Calculated properties

When Zr5Pt3Ga in P63/mcm is calculated with DFT-r2SCAN, the net magnetization is 0.0 μB/atom.
We ran DFT-PBE on cubic AcTe (actinium telluride) in Pm-3m, no. 221 and found that its net magnetization is 0.1 μB/atom.
When trigonal Na9(N3)I8 in P-31m, no. 162 is calculated with DFT-PBE, the net magnetization is 0.0 μB/atom.
When tetragonal Mn4NI5 in I-4, no. 82 is calculated with r2SCAN+U+rVV10, the net magnetization is 0.0 μB/atom.
We ran DFT-r2SCAN on Os2HfAl in Fm-3m and found that its net magnetization is 0.0 μB/atom.
We ran DFT-r2SCAN on monoclinic VMn3B4 (vanadium manganese boride) in Pm, no. 6 and found that its net magnetization is 0.8 μB/atom.
When cubic Ba2YAsO6 in Fm-3m, no. 225 is calculated with DFT-r2SCAN, the net magnetization is 0.0 μB/atom.
We ran DFT-PBE on trigonal La2OsI2 (lanthanum osmium iodide) in P-3m1, no. 164 and found that its net magnetization is 0.0 μB/atom.
We ran DFT-r2SCAN on hexagonal PrPt4B (praseodymium platinum boride) in P6/mmm, no. 191 (remark: 4f moments left out) and found that its net magnetization is 0.0 μB/atom.
We ran DFT-r2SCAN on tetragonal LaUSb2S2 in P4/nmm, no. 129 (remark: the magnetic order is undecided) and found that its net magnetization is 0.5 μB/atom.
We ran r2SCAN+U+rVV10 on FeO(OH) in R3m and found that its net magnetization is 0.0 μB/atom.
We ran DFT-r2SCAN on LaZnBiSb in P4/nmm and found that its net magnetization is 0.0 μB/atom.